| crystal | method | remark | lg(k′/s⁻¹) at 200 °C and 100 Pa coreactant partial pressure, pseudo-first-order | lg(k′/s⁻¹) at 300 °C and 100 Pa coreactant partial pressure, pseudo-first-order | lg(k′/s⁻¹) at 400 °C and 100 Pa coreactant partial pressure, pseudo-first-order |
|---|---|---|---|---|---|
| the gas-phase reaction CoF2 + SiH4 → CoHF + SiH3F | transition-state theory on PBE0-D3(BJ) | not checked against measurements; oxidative addition wasn't searched | 2.1 | 2.4 | 2.7 |